Computed values

r²SCAN+rVV10 run on a free-standing (110) film of 4 cation layers cut from non-polar orthorhombic (Pbcn) HfO2, indexed on a 4.9 × 5.7 × 5.2 Å cell, with 3 H2O taken up on each face per 39 Å² cell (remark: this method missed its lab check) finished: surface energy (mean of both faces, relative to the crystal and free H2O at 0 K) = -0.26 J/m2, energy change from the bare film (per H2O taken up, negative if favorable) = -1.691 eV
r²SCAN+rVV10 run on free-standing (010) slab of polar orthorhombic (Pca21) ZrO2 with 6 cation layers, polar axis [001], NH occupying surface O sites at a coverage of 2 per 27 Å² on each face (remark: not checked against measurements) finished: surface energy (mean of both faces, relative to the crystal and free NH3 and H2O at 0 K) = 3.19 J/m2, energy relative to the bulk monoclinic (P21/c) phase and free NH3 and H2O at 0 K = 925.5 meV per cation, energy of the crystal that it was cut from relative to the bulk monoclinic (P21/c) phase = 34.8 meV per cation, energy change from the bare film (per O replaced by NH, taking up NH3 and giving off H2O, negative if favorable) = 0.921 eV
one-shot HSE06 on r²SCAN+rVV10 orbitals and geometries run on unsupported 8-cation-layer Hf0.5Zr0.5O2 (100) slab cleaved from the tetragonal P42/nmc phase, clean (2×1) surface unit cell, Hf planes alternating with Zr planes, indexed to a 3.6 × 3.6 × 5.2 Å bulk cell (remark: not checked against measurements; it may have no barrier to the lower form; only metastable) finished: surface energy (mean of both faces) = 1.57 J/m2, energy relative to the bulk monoclinic (P21/c) phase = 578.8 meV per cation
PBEsol on r²SCAN+rVV10 geometries run on freestanding anatase-phase (I41/amd) TiO2 nanosheet with (101) faces and 4 cation layers, 2×1 slab, +2 O (as peroxide) per surface per 39 Å² cell (remark: not checked against measurements) finished: surface energy (mean of both faces, relative to the crystal and free O2 at 0 K) = 0.99 J/m2, energy change from the bare film (per O added as a peroxide, taking up O2, negative if favorable) = 0.496 eV, magnitude of the difference between its faces' vacuum levels = 0.01 eV